Simulation summary

[r²SCAN] amorphous 3:1:2 indium-gallium-zinc oxide, Zn atom (neighbours O at 1.95, 1.99, 2.03 and 2.06 Å; H at 1.72 Å; nearest metal Zn at 2.84 Å; 1.72 Å from the defect) at interstitial H (charge 0; as H on metal; nearest metals Zn at 1.7 Å, Zn at 1.9 Å, Zn at 2.7 Å, In at 3.0 Å and Zn at 3.1 Å) (remark: a learned potential made the glass; the structure isn't a minimum in HSE06; the isotropic part lacks core polarization; this form is never the stable one in HSE06): isotropic ⁶⁷Zn hyperfine coupling = -2.4 MHz, principal ⁶⁷Zn hyperfine value (smallest in size) = -6.8 MHz, principal ⁶⁷Zn hyperfine value (middle in size) = 16.5 MHz, principal ⁶⁷Zn hyperfine value (largest in size) = -16.9 MHz
[r²SCAN] amorphous 2:1:1 indium-gallium-zinc oxide, O atom (bonded to 1 In and 2 Ga; 2.87 Å from the defect) at interstitial H (charge +1; as a hydroxyl; nearest metals In at 2.6 Å, In at 2.8 Å, In at 2.8 Å, In at 3.0 Å and Ga at 3.1 Å) (remark: such values missed their lab check; a learned potential made the glass): quadrupole coupling C_Q of ¹⁷O = 6.41 MHz, field-gradient asymmetry η = 0.26